{"compound": "NH₃ adsorbed on the Al/Rh-terminated RhAl(110) surface", "method": "detailed balance with unit sticking on optB88-vdW//rev-vdW-DF2", "remark": "the same calculation in rev-vdW-DF2 missed its lab check on binding energies", "log10 of the desorption rate constant in s⁻¹ (200 °C)": 7.2, "log10 of the desorption rate constant in s⁻¹ (300 °C)": 8.6, "log10 of the desorption rate constant in s⁻¹ (400 °C)": 9.5}
{"compound": "H₂ adsorbate on the Si termination of hexagonal MoSi₂(101̄1)", "method": "detailed balance with unit sticking on r2SCAN+rVV10//rev-vdW-DF2", "remark": "the same calculation in rev-vdW-DF2 missed its lab check on binding energies", "log10 of the desorption rate constant in s⁻¹ (200 °C)": 11.4, "log10 of the desorption rate constant in s⁻¹ (300 °C)": 11.3, "log10 of the desorption rate constant in s⁻¹ (400 °C)": 11.3}
{"compound": "HMe-amd adsorbed on Co/Si-terminated CoSi(100)", "system": "HMe-amd: N,N'-dimethylacetamidine", "method": "detailed balance with unit sticking on r2SCAN+rVV10//rev-vdW-DF2", "remark": "the same calculation in rev-vdW-DF2 missed its lab check on binding energies; the slab's lower magnetic state isn't used", "log10 of the desorption rate constant in s⁻¹ (200 °C)": -2.7, "log10 of the desorption rate constant in s⁻¹ (300 °C)": 1.2, "log10 of the desorption rate constant in s⁻¹ (400 °C)": 3.8}
{"compound": "cyclo[CH(CH3)CH2CH2CH2CH2] adsorbed on Si-terminated ZrSi2(021) (axes c < a < b)", "method": "detailed balance with unit sticking on r2SCAN+rVV10//rev-vdW-DF2", "remark": "the same calculation in rev-vdW-DF2 missed its lab check on binding energies", "log10 of the desorption rate constant in s⁻¹ (200 °C)": 11.7, "log10 of the desorption rate constant in s⁻¹ (300 °C)": 12.4, "log10 of the desorption rate constant in s⁻¹ (400 °C)": 13.0}
{"compound": "CH₄ on the Ru/Si-terminated CsCl-type RuSi(110) surface", "method": "detailed balance with unit sticking on optB88-vdW//rev-vdW-DF2", "remark": "the same calculation in rev-vdW-DF2 missed its lab check on binding energies", "log10 of the desorption rate constant in s⁻¹ (200 °C)": 11.1, "log10 of the desorption rate constant in s⁻¹ (300 °C)": 11.2, "log10 of the desorption rate constant in s⁻¹ (400 °C)": 11.2}
{"compound": "Ti(CH3CH(CH3)O)4 adsorbed on Si-terminated C54-TiSi2(111)", "method": "detailed balance with unit sticking on optB88-vdW//rev-vdW-DF2", "remark": "the same calculation in rev-vdW-DF2 missed its lab check on binding energies", "log10 of the desorption rate constant in s⁻¹ (200 °C)": 0.1, "log10 of the desorption rate constant in s⁻¹ (300 °C)": 3.7, "log10 of the desorption rate constant in s⁻¹ (400 °C)": 6.3}
{"compound": "AlH₂(CH₃O) adsorbed on the (110) facet of Al₃Ta with Al as the terminating layer", "method": "detailed balance with unit sticking on rev-vdW-DF2", "remark": "this method missed its lab check on binding energies", "log10 of the desorption rate constant in s⁻¹ (200 °C)": -8.0, "log10 of the desorption rate constant in s⁻¹ (300 °C)": -3.6, "log10 of the desorption rate constant in s⁻¹ (400 °C)": -0.5}
{"compound": "AlHBr2 adsorbed on Al-terminated Al3Ti(110)", "method": "detailed balance with unit sticking on optB88-vdW//rev-vdW-DF2", "remark": "the same calculation in rev-vdW-DF2 missed its lab check on binding energies", "log10 of the desorption rate constant in s⁻¹ (200 °C)": -4.1, "log10 of the desorption rate constant in s⁻¹ (300 °C)": -0.4, "log10 of the desorption rate constant in s⁻¹ (400 °C)": 2.1}
{"compound": "Ru(acac)2(CO)2 adsorbed on Al-terminated RuAl(100)", "system": "acac: acetylacetonate", "method": "detailed balance with unit sticking on RPBE//rev-vdW-DF2", "remark": "the same calculation in rev-vdW-DF2 missed its lab check on binding energies", "log10 of the desorption rate constant in s⁻¹ (200 °C)": 5.7, "log10 of the desorption rate constant in s⁻¹ (300 °C)": 8.6, "log10 of the desorption rate constant in s⁻¹ (400 °C)": 10.6}
{"compound": "SiF2I2 adsorbed on Si-terminated IrSi(011) (axes b < a < c)", "method": "detailed balance with unit sticking on optB88-vdW//rev-vdW-DF2", "remark": "the same calculation in rev-vdW-DF2 missed its lab check on binding energies", "log10 of the desorption rate constant in s⁻¹ (200 °C)": 9.8, "log10 of the desorption rate constant in s⁻¹ (300 °C)": 11.0, "log10 of the desorption rate constant in s⁻¹ (400 °C)": 11.8}
{"compound": "HN(CH₃)₂* on γ-TiAl(110) with Al termination", "method": "detailed balance with unit sticking on rev-vdW-DF2", "remark": "this method missed its lab check on binding energies", "log10 of the desorption rate constant in s⁻¹ (200 °C)": 5.6, "log10 of the desorption rate constant in s⁻¹ (300 °C)": 7.5, "log10 of the desorption rate constant in s⁻¹ (400 °C)": 8.8}
{"compound": "WOF(ads) on Si-terminated WSi₂(112), tetragonal phase", "method": "detailed balance with unit sticking on optB88-vdW//rev-vdW-DF2", "remark": "the same calculation in rev-vdW-DF2 missed its lab check on binding energies", "log10 of the desorption rate constant in s⁻¹ (200 °C)": -42.1, "log10 of the desorption rate constant in s⁻¹ (300 °C)": -31.5, "log10 of the desorption rate constant in s⁻¹ (400 °C)": -24.2}
{"compound": "Al(CH₃)₂F adsorbate on W(110)", "method": "detailed balance with unit sticking on r2SCAN+rVV10//rev-vdW-DF2", "remark": "the same calculation in rev-vdW-DF2 missed its lab check on binding energies; a bond is so stretched that an adsorbate may be little more than its pieces; some starts fell apart, so it may be short-lived", "log10 of the desorption rate constant in s⁻¹ (200 °C)": -6.5, "log10 of the desorption rate constant in s⁻¹ (300 °C)": -2.1, "log10 of the desorption rate constant in s⁻¹ (400 °C)": 0.9}
{"compound": "NO adsorbate on Ir(111)", "method": "detailed balance with unit sticking on rev-vdW-DF2", "remark": "this method missed its lab check on binding energies", "log10 of the desorption rate constant in s⁻¹ (200 °C)": -6.4, "log10 of the desorption rate constant in s⁻¹ (300 °C)": -2.4, "log10 of the desorption rate constant in s⁻¹ (400 °C)": 0.4}
{"compound": "CuF adsorbate on Cu(111)", "method": "detailed balance with unit sticking on optB88-vdW//rev-vdW-DF2", "remark": "the same calculation in rev-vdW-DF2 missed its lab check on binding energies", "log10 of the desorption rate constant in s⁻¹ (200 °C)": -9.7, "log10 of the desorption rate constant in s⁻¹ (300 °C)": -5.3, "log10 of the desorption rate constant in s⁻¹ (400 °C)": -2.2}
{"compound": "H2 adsorbed on Mo(110)", "method": "detailed balance with unit sticking on r2SCAN+rVV10//rev-vdW-DF2", "remark": "the same calculation in rev-vdW-DF2 missed its lab check on binding energies", "log10 of the desorption rate constant in s⁻¹ (200 °C)": 9.5, "log10 of the desorption rate constant in s⁻¹ (300 °C)": 10.3, "log10 of the desorption rate constant in s⁻¹ (400 °C)": 10.9}
{"compound": "cyclic adsorbate cyclo[C(CH₂CH₃)CH₂CH₂CHCHCH] on a Ru(101̄1) slab", "method": "detailed balance with unit sticking on optB88-vdW//rev-vdW-DF2", "remark": "the same calculation in rev-vdW-DF2 missed its lab check on binding energies", "log10 of the desorption rate constant in s⁻¹ (200 °C)": -10.2, "log10 of the desorption rate constant in s⁻¹ (300 °C)": -5.2, "log10 of the desorption rate constant in s⁻¹ (400 °C)": -1.7}
{"compound": "H2O adsorbed on Ni-terminated δ-Ni2Si(100) (axes b < a < c)", "method": "detailed balance with unit sticking on optB88-vdW//rev-vdW-DF2", "remark": "the same calculation in rev-vdW-DF2 missed its lab check on binding energies", "log10 of the desorption rate constant in s⁻¹ (200 °C)": 8.6, "log10 of the desorption rate constant in s⁻¹ (300 °C)": 9.6, "log10 of the desorption rate constant in s⁻¹ (400 °C)": 10.2}
{"compound": "AlCl₂F adsorbed on the Al/Ni-terminated NiAl(110) surface", "method": "detailed balance with unit sticking on RPBE//rev-vdW-DF2", "remark": "the same calculation in rev-vdW-DF2 missed its lab check on binding energies", "log10 of the desorption rate constant in s⁻¹ (200 °C)": 7.7, "log10 of the desorption rate constant in s⁻¹ (300 °C)": 9.3, "log10 of the desorption rate constant in s⁻¹ (400 °C)": 10.3}
{"compound": "C₂H₄ adsorbed on the (111) facet of CoSi₂ with Si as the terminating layer", "method": "detailed balance with unit sticking on optB88-vdW//rev-vdW-DF2", "remark": "the same calculation in rev-vdW-DF2 missed its lab check on binding energies", "log10 of the desorption rate constant in s⁻¹ (200 °C)": 10.8, "log10 of the desorption rate constant in s⁻¹ (300 °C)": 11.9, "log10 of the desorption rate constant in s⁻¹ (400 °C)": 12.6}
{"compound": "Al(N(CH₃)₂)2Cl adsorbed on the Al/Ir-terminated IrAl(110) surface", "method": "detailed balance with unit sticking on optB88-vdW//rev-vdW-DF2", "remark": "the same calculation in rev-vdW-DF2 missed its lab check on binding energies", "log10 of the desorption rate constant in s⁻¹ (200 °C)": -12.6, "log10 of the desorption rate constant in s⁻¹ (300 °C)": -7.0, "log10 of the desorption rate constant in s⁻¹ (400 °C)": -3.1}
{"compound": "NiCp2 adsorbed on Ni/Si-terminated NiSi(111)", "method": "detailed balance with unit sticking on optB88-vdW//rev-vdW-DF2", "remark": "the same calculation in rev-vdW-DF2 missed its lab check on binding energies", "log10 of the desorption rate constant in s⁻¹ (200 °C)": -0.8, "log10 of the desorption rate constant in s⁻¹ (300 °C)": 2.6, "log10 of the desorption rate constant in s⁻¹ (400 °C)": 5.0}
{"compound": "CH₃CCH adsorbed on the (111) facet of NiSi₂ with Si as the terminating layer", "method": "detailed balance with unit sticking on r2SCAN+rVV10//rev-vdW-DF2", "remark": "the same calculation in rev-vdW-DF2 missed its lab check on binding energies", "log10 of the desorption rate constant in s⁻¹ (200 °C)": -2.9, "log10 of the desorption rate constant in s⁻¹ (300 °C)": 0.7, "log10 of the desorption rate constant in s⁻¹ (400 °C)": 3.2}
{"compound": "acetylacetone (Hacac) adsorbed on the Rh(211) surface", "system": "Hacac: acetylacetone (enol)", "method": "detailed balance with unit sticking on rev-vdW-DF2", "remark": "this method missed its lab check on binding energies", "log10 of the desorption rate constant in s⁻¹ (200 °C)": -2.4, "log10 of the desorption rate constant in s⁻¹ (300 °C)": 1.2, "log10 of the desorption rate constant in s⁻¹ (400 °C)": 3.7}
{"compound": "Mo(CO)6 adsorbed on Mo/N-terminated β-Mo2N(001)", "method": "detailed balance with unit sticking on r2SCAN+rVV10//rev-vdW-DF2", "remark": "the same calculation in rev-vdW-DF2 missed its lab check on binding energies", "log10 of the desorption rate constant in s⁻¹ (200 °C)": -24.2, "log10 of the desorption rate constant in s⁻¹ (300 °C)": -16.5, "log10 of the desorption rate constant in s⁻¹ (400 °C)": -11.2}
{"compound": "Al(C2H5)2(EtCp) adsorbed on Al/Co-terminated CoAl(110)", "method": "detailed balance with unit sticking on rev-vdW-DF2", "remark": "this method missed its lab check on binding energies", "log10 of the desorption rate constant in s⁻¹ (200 °C)": -11.5, "log10 of the desorption rate constant in s⁻¹ (300 °C)": -5.8, "log10 of the desorption rate constant in s⁻¹ (400 °C)": -1.8}